Task: estimate the MACE-MPA-0 (machine-learned potential) result for HfTe3 (P4/nmm).
Answer: mean atomic volume 29.7 Å³ per atom

Q: What does HSE06 hybrid DFT give for BeCd3Te3S (R3m, No. 160)?
A: The calculated minimum direct band gap is 1.830 eV and the hole effective mass mh* harmonically averaged over directions is 0.461 m_e.

Q: What does MACE-MPA-0 (machine-learned potential) give for Mg2CoZn3 (R-3m, No. 166)?
A: The stiffness matrix element C44 is 49.26 GPa, the polycrystalline Poisson's ratio ν (Hill average) is 0.253, the aggregate compressional wave velocity VP is 5.033 km/s, the transverse acoustic velocity vT in polycrystalline form is 2.893 km/s and the elastic-constant Debye temperature TD is 384.1 K.

Task: estimate the HSE06 hybrid DFT result for CoNiGa2 (P4mm) (remark: doubtful: it includes the strain energy of another functional's geometry).
Answer: formation energy -0.25 eV atom⁻¹

Task: estimate the HSE12s result for ZrMn6GaSn5 (P-6m2) (on the lattice of ZrMn6GaPb5).
Answer: calculated Eg 0.00 eV

Task: estimate the HSE06+BSE result for BaMgF4 (Cmcm) (+3% uniaxial strain along [010]).
Answer: Eb (lowest direct exciton) 1.477 eV, E_opt (first bright exciton) 7.758 eV and refractive index at 589 nm including excitonic effects 1.532
Experiment gives unstrained BaMgF4 (Cmc21) a refractive index of 1.4674 (single crystal, greatest principal value).

Q: What does HSE06 hybrid DFT give for In2Ga2B4AsP7 (P1, No. 1) (ordered, space group P1, 25% unlike pairs)?
A: The D_calc is 4.337 g/cm³, the mean nearest-neighbour distance is 2.112 Å, the unit-cell parameter a is 6.210 Å, the b-axis lattice constant is 7.105 Å and the lattice parameter c is 7.366 Å.

Q: What does HSE06 hybrid DFT give for ScAgV2O7 (C2, No. 5) (uniaxial strain ∥ [100]: -1.6%)?
A: The longest Ag bond length in the first coordination shell is 2.392 Å and the average transverse strain is 0.617 %.

Task: estimate the HSE03 result for Fe13CoIr2 (P4/mmm, No. 123).
Answer: calculated Eg 0.00 eV

Q: What does DFT (PBEsol) give for Ni2Cu4Al9 (P-3m1, No. 164)?
A: The average DOS within approximately ±0.4 eV of the Fermi level is 0.239 states/eV per atom.

Q: What does SevenNet-l3i5 (machine-learned potential) give for BaMg2LaCo (P4/mmm, No. 123)?
A: The lowest optical phonon frequency at Γ (imaginary shown as negative) is -52.04 cm-1.

Task: estimate the DFT-LDA result for VFeCoAu (Pmmm, No. 47) (remark: doubtful).
Answer: calculated Eg 0.00 eV

Q: What does SevenNet-l3i5 (machine-learned potential) give for Sc2Sn2O7 (Fd-3m, No. 227)?
A: The lowest optical phonon frequency at Γ (imaginary shown as negative) is -81.07 cm-1.

Task: estimate the HSE06 hybrid DFT result for AgGa5 (I4/mcm, No. 140) (remark: without LO-TO splitting).
Answer: highest-frequency Γ mode without LO–TO splitting 205 cm-1

Q: What does r2SCAN meta-GGA give for LiAlSnSe4 (I-4, No. 82) (remark: doubtful)?
A: The effective mass of electrons is 0.32 m_e.

Task: estimate the GFN1-xTB (tight binding) result for Ru8Si (I4/mmm, No. 139) (uniaxial strain ∥ [110]: +2.4%).
Answer: mean atomic volume 14.4 Å³ per atom